Compound	Symmetry	Theory	Remark	Energy of mixing from Au3Cu and Hg3Cu in the Pm-3m structure [meV/atom]
Hg5AuCu2	I4/mmm	MACE-MPA-0 (machine-learned potential)	doubtful: the cell and its end members may not have kept one structure	10.38
HgAu5Cu2	I4/mmm	r²SCAN+SOC	doubtful: the cell and its end members may not have kept one structure	-5.168